crystal; symmetry; system; functional; remark; result
low quartz (SiO₂); -; Zr_Si-v_Si complex, total magnetization (μB): 0 for q = -2, 1 for q = -3, metastable minimum for q = -2; r2SCAN meta-GGA; "it has rearranged away from the named sites; the same atoms are lower as another defect; a lower electronic state was found; one charge is never the lowest (negative U); an unsure charge correction; such energies were too low in their lab check"; "vertical photoionization energy for electron emission from charge state -3 4.59 eV; vertical PL energy, valence band hole captured by the defect at q = -3 2.02 eV"
hexagonal La2O3; P-3m1; interstitial O, net spin 1 μB at charge +1 and 0 μB at charge 0; r2SCAN meta-GGA; "one charge is never the lowest (negative U); one charge would lose its carrier to a band; the host also self-traps holes; such energies were too low in their lab check"; vertical photoionisation energy for hole release from charge state +1 0.74 eV
ordered Hf₀.₅Zr₀.₅O₂; Pc; Al_Zr-Hᵢ complex, total magnetic moment 0 μB for q = 0 and 1 μB for q = -1; r2SCAN meta-GGA; "one charge is never the lowest (negative U); one charge would lose its carrier to a band; such energies were too low in their lab check"; vertical photoionization energy for electron emission from charge state -1 0.91 eV
β-Ga₂O₃; C2/m; N_O-Hᵢ complex, O site with 3 Ga ligands, mean bond length 1.87 Å, net spin moment 1 μB when the charge is +1 and 0 μB when it is 0, metastable geometry at charge +1; DD-r2SCAN; "one charge is never the lowest (negative U); the host also self-traps holes; such values missed their lab check"; vertical photoionisation energy for hole release from charge state +1 3.06 eV
bixbyite In2O3; Ia-3; Au on In's site, on the In site with 6 O neighbours at a mean 2.18 Å, net spin 0 μB at charge +2 and 1 μB at charge +1; HSE06 hybrid DFT; "one charge is never the lowest (negative U); such energies were too low in their lab check"; vertical photoionization energy for electron emission from charge state +1 2.46 eV
baddeleyite-type HfO₂; -; Zr_Hf-Zr_Hf complex, total magnetic moment 0 μB for q = 0 and 1 μB for q = -1; DD-r2SCAN; such values missed their lab check; vertical photoionization energy for electron emission from charge state -1 1.58 eV
4H-SiC; P6₃mc; As_Si-Cl_C complex, on the C h site and the Si h site, net spin polarization 0 μB in the 0 charge state and 1 μB in the -1 charge state; r2SCAN meta-GGA; "a lower electronic state was found; depends on the cell's size; one charge would lose its carrier to a band; such energies were too low in their lab check"; "vertical photoionization energy for electron emission from charge state -1 0.55 eV; vertical PL energy, valence band hole captured by the defect at q = -1 2.06 eV"
Si; -; Pt_Si-Fᵢ complex, total magnetization (μB): 1 for q = 0, 0 for q = -1, metastable minimum for q = -1; HSE06 hybrid DFT; such energies were too low in their lab check; "vertical photoionization energy for electron emission from charge state -1 0.31 eV; vertical PL energy, valence band hole captured by the defect at q = -1 0.83 eV; vertical photoionisation energy for hole release from charge state 0 1.11 eV"
cubic Y₂O₃; Ia3̄; Fe_Y center, Y site with 6 O ligands, mean bond length 2.28 Å, net spin moment 4 μB when the charge is +1 and 5 μB when it is 0; r2SCAN meta-GGA; "the host also self-traps holes; such energies were too low in their lab check"; vertical photoionisation energy for hole release from charge state +1 2.13 eV